formula, space group, system, functional, E_form [eV/atom], lab value
MgZn2Te3, Cc, -, vdW-DF3-opt2, -0.6, -
Zr35N40S, P1, no spin, r²SCAN, -1.8, -
Ti15Mo, P-6m2, -, r²SCAN, 0.1, -
YMn2B6, Immm, -, r²SCAN, -0.6, -
normal spinel magnesium aluminate, -, -, r2SCAN+U, -3.3, formation enthalpy = -2299.9 kJ/mol (spinel)
Tl2Cu2ZrTe4, C222, -, r2SCAN+rVV10, -0.5, -
LaFeNi8Ge4, I4/mcm, -, r²SCAN, -0.4, -
orthorhombic manganese orthovanadate, -, -, r2SCAN+U+rVV10, -2.3, -
half-Heusler HoPtSb, -, -, r²SCAN, -1.4, -
VNi27Si26, Pm-3m, no spin, r²SCAN, -0.3, -
LaY7Ta24N48, Cm, -, r2SCANh, -1.4, -
Ca2ZrTiGe2O10, P-1, -, HSE, -2.8, -